Computed values

rhombohedral Hg2SeTe (space group No. 160), neutral selenium on the mercury site (next to 4 Te), 32-atom simulation cell, with respect to the elemental phases; TM (remark: doubtful: it includes the strain energy of another functional's geometry); formation energy: 0.8 eV
AgFeS2 (space group I-42d), neutral S vacancy, 40-atom cell, from the pure elements; MACE-MPA-0 (machine-learned potential); formation energy: 1.9 eV
hexagonal AuCoO2 (space group No. 194), neutral hydrogen interstitial, 32-atom simulation cell, with respect to the elemental phases; GGA-PBEsol; formation energy: 0.7 eV
hexagonal Pb3SbZr5 (space group No. 193), neutral lead on the zirconium site (8-fold site), 36-atom simulation cell, with respect to the elemental phases; HSE (remark: doubtful: it includes the strain energy of another functional's geometry); formation energy: 2.5 eV
TiPd9Al2 (space group P4/mmm), neutral Ti vacancy, 48-atom cell, from the pure elements; GGA-PBEsol (remark: doubtful); formation energy: 4.4 eV
rhombohedral AlHf3Ru4 (space group No. 166), neutral vacant ruthenium site (8-fold site), 32-atom simulation cell, with respect to the elemental phases; PET-OMAD-S (machine-learned potential); formation energy: 2.3 eV
LaRhAl11 (space group P-1), neutral Al vacancy (next to 8 Al and 2 Rh), 26-atom cell, from the pure elements; MACE-MPA-0 (machine-learned potential); formation energy: 0.4 eV
Fe2P2O7 (space group P21/c), neutral O interstitial, 44-atom cell, from the pure elements; HSE (remark: doubtful: it includes the strain energy of another functional's geometry); formation energy: 1.4 eV
orthorhombic Mo2Se8TiW (space group No. 25), neutral interstitial molybdenum, 24-atom simulation cell, with respect to the elemental phases; rVV10; formation energy: 2.8 eV
tetragonal Ge2Si3 (space group No. 119), neutral interstitial germanium, 50-atom simulation cell, Si-rich chemical potentials; SCAN+rVV10 (remark: doubtful: it includes the strain energy of another functional's geometry); formation energy: 4.0 eV
orthorhombic As2Cd (space group No. 33), neutral vacant cadmium site, 24-atom simulation cell, Cd-rich chemical potentials; r²SCAN; formation energy: 2.4 eV
K3BiO4 (space group P-1), neutral O interstitial, 32-atom cell, from the pure elements; r²SCAN; formation energy: 0.5 eV
tetragonal Au3Ca4Sb (space group No. 139), neutral vacant antimony site, 32-atom simulation cell, with respect to the elemental phases; r2SCAN+D3(BJ)-ATM+SOC (remark: doubtful: it includes the strain energy of another functional's geometry); formation energy: 2.4 eV
rhombohedral Ag3BiCa4 (space group No. 166), neutral vacant calcium site (next to 7 Ag, 1 Bi and 6 Ca), 32-atom simulation cell, with respect to the elemental phases; PET-MAD-S 1.6 (machine-learned potential); formation energy: 1.8 eV
monoclinic CaFe4La3O12 (space group No. 6), neutral vacant oxygen site (site 5 of 8), 40-atom simulation cell, with respect to the elemental phases; GGA-PBEsol (remark: doubtful); formation energy: 3.5 eV
K2YSbTe4 (space group P2/m), neutral Y-on-Sb antisite, 32-atom cell, from the pure elements; TM (remark: doubtful: it includes the strain energy of another functional's geometry); formation energy: -3.7 eV
orthorhombic MgPb2Se5Sn2 (space group No. 44), neutral selenium on the lead site (site 2 of 2), 30-atom simulation cell, with respect to the elemental phases; r2SCAN+rVV10; formation energy: 2.1 eV
tetragonal Au4BiInSb2 (space group No. 139), neutral indium on the bismuth site, 32-atom simulation cell, with respect to the elemental phases; PET-MAD-S 1.6 (machine-learned potential); formation energy: -0.6 eV
rhombohedral GaIn3N5Sc (space group No. 160), neutral vacant nitrogen site (next to 1 Ga and 3 In), 30-atom simulation cell, with respect to the elemental phases; HSE (remark: doubtful: it includes the strain energy of another functional's geometry); formation energy: 2.0 eV
triclinic AuCuSn3 (space group No. 2), neutral gold on the copper site, 30-atom simulation cell, with respect to the elemental phases; SevenNet-0 (machine-learned potential); formation energy: -0.4 eV
tetragonal Ge (space group No. 136), neutral germanium vacancy (site 2 of 2), 48-atom simulation cell, with respect to the elemental phases; AM05 (remark: doubtful: it includes the strain energy of another functional's geometry); formation energy: 2.8 eV
monoclinic CLa6N2O3 (space group No. 12), neutral interstitial lanthanum, 36-atom simulation cell, with respect to the elemental phases; OFR2 (remark: doubtful: it includes the strain energy of another functional's geometry); formation energy: 4.9 eV
hexagonal Al5Ba5Si (space group No. 187), neutral vacant aluminum site (3-fold site), 44-atom simulation cell, with respect to the elemental phases; r²SCAN; formation energy: 1.2 eV
hexagonal C2SbSiTi4 (space group No. 187), neutral vacant carbon site, 32-atom simulation cell, with respect to the elemental phases; r²SCAN; formation energy: 3.1 eV